{"formula": "Mo(110) surface with a 1/2 ML (2×1) oxygen overlayer in threefold sites", "case": "O atom (bonded to C, and to 2 Mo of the surface; O-C 1.29 Å, O-surface Mo 2.20 to 2.21 Å) of intact adsorbed Mo(CO)6, surface coverage 0.89 nm⁻²", "xc": "r2SCAN ΔSCF on r2SCAN+rVV10 geometries", "remark": "not checked against measurements; at best metastable, as a reacted form is lower", "core-level O 1s binding-energy shift (relative to O bonded to C in gaseous hexacarbonylmolybdenum, after adding the adsorbate-free surface's work function) [eV]": -3.06, "initial-state part of the O 1s shift (relative to O bonded to C in gaseous hexacarbonylmolybdenum, after adding the adsorbate-free surface's work function) [eV]": -0.06, "final-state (screening) part of the O 1s shift (relative to O bonded to C in gaseous hexacarbonylmolybdenum, after adding the adsorbate-free surface's work function) [eV]": -3.00}
{"formula": "InGaZnO₄ in the amorphous state", "case": "O atom (bonded to 2 Ga and 1 Zn at 1.80 to 2.06 Å), undefected host, quenched structure no. 2", "xc": "LAK on r2SCAN geometries", "remark": "such values missed their lab check; a learned potential made the glass", "quadrupole coupling C_Q of ¹⁷O [MHz]": 5.24}
{"formula": "surface reaction cyclo[CCH₂CH₂CHCHCH₂CH₂CH](ads) → cyclo[CCH₂CH₂CHCCH₂CH₂CH](ads) + H(ads) on Ir(111)", "xc": "RPBE//rev-vdW-DF2", "activation barrier from the adsorbed reactant [eV]": 0.30}
{"formula": "the reaction cyclo[C(C)CCHCHCHCH]* → CCHCHCHCHCC* on Ru(10-15)", "xc": "harmonic transition-state theory on optB88-vdW//rev-vdW-DF2", "remark": "the same calculation in rev-vdW-DF2 missed its lab check on barriers", "log10 of the forward rate constant in s⁻¹ (200 °C)": 4.4, "log10 of the forward rate constant in s⁻¹ (300 °C)": 6.0, "log10 of the forward rate constant in s⁻¹ (400 °C)": 7.1, "log10 of the backward rate constant in s⁻¹ (300 °C)": 7.9}
{"formula": "the reaction CHNH* → CH* + NH* on Si-terminated tetragonal MoSi2(112)", "xc": "harmonic transition-state theory on RPBE//rev-vdW-DF2", "remark": "the surface itself rearranges", "log10 of the backward rate constant in s⁻¹ (300 °C, per site at unit coverages)": -3.7}
{"formula": "amorphous SiO2 with 4.1 OH per nm²", "case": "reaction OH* + HCOOH → O2CH* + H2O, 1.45 nm² cell", "xc": "ωB97M-V//r2SCAN+rVV10", "remark": "r2SCAN+rVV10 missed its lab check on barriers; a higher saddle may lie on the way; an unconfirmed saddle; one patch of a glass that a learned potential made; other bonds change too; the slab has a lower form", "activation barrier (from the adsorbed state) [eV]": 0.92, "transition-state energy (relative to the separated reactants) [eV]": 0.06}
{"formula": "HfO₂ (amorphous, 6.7 surface OH per nm²)", "case": "Si atom (bonded to 4 F, and to 2 O of the surface) of intact adsorbed SiF4, surface coverage 0.84 nm⁻²", "xc": "PBEsol ΔSCF on r2SCAN+rVV10 geometries", "remark": "not checked against measurements; one small patch, and a learned potential made the glass", "core-level Si 2p3/2 binding-energy shift (relative to Si bonded to 4 F in gaseous SiF4) [eV]": -3.94}
{"formula": "gas-phase reaction CH3CH2CH2N(CH3)CH3 → HN(CH3)2 + CH3CHCH2", "xc": "rev-vdW-DF2//PBE0-D3(BJ)", "remark": "not checked against measurements", "reaction enthalpy at 298 K [kJ/mol]": 75.1}